Calculated properties

Crystal & Space group & Case & Theory & Remark & Result \\
\hline
BiO$_{9}$Ta$_{3}$ & P2$_{1}$/m & - & r2SCANh & - & calculated electronic band gap 4.16 eV \\
AlLu$_{3}$O$_{6}$ & R$\bar{3}$ & - & G0W0@r2SCAN & - & calculated E$_{g}$,dir − E$_{g}$ (G0W0, no excitonic effects) 0.18 eV \\
TaNb5C4 & C2/m & (001) surface & r2SCAN meta-GGA & - & vacuum work function 3.27 eV \\
O$_{8}$Sr$_{6}$Ta & Fm$\bar{3}$m & - & r2SCAN meta-GGA & - & incompressibility 88 GPa \\
Rh3BSb & P63/mmc & - & r2SCAN meta-GGA & - & ρ 10.43 g cm⁻³; signed distance to the hull of all other phases (positive above) 16 meV/atom; crystal binding energy relative to isolated atoms 5.41 eV atom⁻¹; total DOS at the Fermi energy 0.53 per eV per atom \\
BaGeO$_{6}$Te & P$\bar{6}$c2 & - & evGW0 & - & calculated electronic band gap 6.17 eV \\
(0 1 0)-oriented In$_{4}$P$_{3}$Sb surface & Amm2 & - & r2SCAN+rVV10 & - & surface energy γ 0.69 J/m2 \\
CaF$_{6}$W & R$\bar{3}$ & - & r2SCAN+U & - & ρ 4.23 g cm⁻³; signed distance to the hull of all other phases (positive above) -40 meV/atom \\
NaAlO2 & Pna21 & (100) surface & r2SCAN+rVV10 & about 0.5 eV less on a face of like energy & semilocal EA 1.81 eV; VBM depth below vacuum (semi-local functional) 6.42 eV \\
ClFeMoO$_{4}$ & P4/nmm & - & r2SCAN+U+rVV10 & - & ρ 3.69 g cm⁻³; signed distance to the hull of all other phases (positive above) 11 meV/atom \\
(0 1 1)-oriented BiIn$_{2}$S$_{4}$ surface & Imma & - & r2SCAN+rVV10 & - & surface energy γ 0.30 J/m2 \\
HgSe$_{4}$Zn$_{3}$ & Pmn2$_{1}$ & substitutional Sn on the Se site & the study of a defect (r2SCAN+rVV10, against HSE06's band edges) & - & E$_{f}$(defect) at E$_{F}$ = (E$_{V}$ + E$_{C}$)/2 for the most favorable chemical potentials 2.10 eV; defect formation energy at mid-gap on the lowest-energy site under the most favorable growth conditions 2.10 eV \\